How well do first-principles methods describe WMoC2 (P-6m2)?

Band gap. Calculations give 0.00 eV with HSEsol, 0.00 eV with r2SCAN meta-GGA, 0.00 eV with v2-sregTM, 0.00 eV with DFT-LDA, 0.00 eV with HSE06 hybrid DFT, 0.00 eV with DFT (PBE), 0.00 eV with DFT (PBEsol), 0.00 eV with BLYP and 0.00 eV with WC. In the lab it is 0 eV (hexagonal, a metal, no gap).